First-principles data

BiLaNa2S3Te (Pm), [001] axis strained uniaxially by -0.5% by r2SCAN → a 7.356 Å, lattice parameter b 4.242 Å, unit-cell parameter c 7.372 Å, crystallographic density D_x 4.762 g/cm3, ⟨d_NN⟩ 2.876 Å, shortest Bi nearest-neighbour distance 2.817 Å
MgTa3 (P4/mmm) by HISS → D(E) averaged from about 0.2 eV below to about 0.2 eV above E_F 0.574 states/eV per atom, average v_F 4.666 10⁵ m/s
SrCuBi (P63/mmc) by optB88-vdW → frequency of the lowest Γ-point optical mode (negative values denote imaginary frequencies) 21.50 cm⁻¹
Au2SrZn (R-3m) by vdW-DF-cx (remark: without LO-TO splitting) → highest optical phonon frequency at Γ 176 cm⁻¹
BiLuO6Ra2 (Fm-3m) by PET-MAD-S 1.6 (machine-learned potential) → frequency of the lowest Γ-point optical mode (negative values denote imaginary frequencies) -79.36 cm⁻¹
GeSi (R-3m), under biaxial strain of -0.75% in the (0001) plane by Tersoff (force field) → atomic volume 21.0 Å³/atom
CMn2 (I4/mcm) by PBEsol → frequency of the lowest Γ-point optical mode (negative values denote imaginary frequencies) 108.6 cm⁻¹
Cl2GaI (C2/m), at 1.5 GPa by HSE06+D3 → calculated band gap 4.04 eV
CGe4Si (P3m1) by LDA → atomic volume 18.5 Å³/atom
HP-Bi2O3 (P31c), under biaxial strain of +1.6% in the (10-10) plane by r2SCAN → energy difference ΔE with respect to the unstrained lattice 2.311 meV per atom, average in-plane normal stress (+ tensile, − compressive) 1.353 GPa
Fr2SnCl4 (I4/mmm) by r2SCAN → atomic volume 39.1 Å³/atom
As2GeO8Sr (C2/m) by MACE-MPA-0 (machine-learned potential) (remark: without LO-TO splitting) → highest optical phonon frequency at Γ 886 cm⁻¹
Ag2Ga2S3Te (C2) by OFR2 → atomic volume 23.0 Å³/atom
K2PtSSe (C2/c) by PET-OMat-S (machine-learned potential) → isotropic shear modulus μ (Hill approximation) 13.89 GPa, Hill-averaged Young's modulus 36.10 GPa, highest Γ-point phonon frequency of the simulation cell 297.8 cm⁻¹, ΔE_mix vs. Immm K2PtSe2 and Immm K2PtS2 6.626 meV per atom, ν (Hill average) 0.300, longitudinal acoustic velocity (polycrystalline average) 3.186 km/s
AgAs3Ti2 (P-4m2) by LDA → ΔE_f -0.52 eV atom⁻¹
Au4RhRu3 (C222) by PBEsol → Ru–neighbour distance averaged over the 12 closest atoms 2.770 Å
Al6InN7 (R3m) by PBEsol → calculated lowest direct band-gap energy E_dir 1.365 eV
LaMg2Pt2 (P4/mmm) by r2SCAN → atomic volume 21.2 Å³/atom
Cd4STe3 (Amm2) by HSE06 → calculated lowest direct band-gap energy E_dir 1.104 eV
PtTa (P4/nmm), biaxially strained by +3% in the (100) plane, cell otherwise fixed by PET-OMat-S (machine-learned potential) (remark: without LO-TO splitting) → highest optical phonon frequency at Γ 169 cm⁻¹
InGaNSb (R3m) by r2SCAN → ΔE_f 0.08 eV atom⁻¹
Zr3NbGa2N2 (P3m1), on the lattice of Ti3NbGa2N2 by r2SCAN (remark: without LO-TO splitting) → highest optical phonon frequency at Γ 651 cm⁻¹
AlGa2P3 (P3m1), under biaxial strain of +1% in the (0001) plane by PBEsol → atomic volume 20.5 Å³/atom
Mo2IrNi (Pmm2) by r2SCAN → room-temperature resistivity 17.2 uOhm cm